Computed values

monoclinic CaGe₂O₅, +1.2% equibiaxial strain in (100) by r2SCAN => longest O–neighbour distance in the first coordination sphere 1.954 Å, strain perpendicular to the (100) plane -0.541 %
hexagonal Sc₂PtPdGa₂ in P-6m2, No. 187 by HSE06 => near-Fermi-level density of states (DOS, window half-width ≈ 0.2 eV) 0.298 states/eV per atom